We ran SevenNet-l3i5 (machine-learned potential) on cesium dibromoiodide (CsIBr₂) (space group P6₃/mmc) (remark: without LO-TO splitting) and found that its maximum zone-center phonon frequency (no LO-TO splitting) is 176 cm^-1.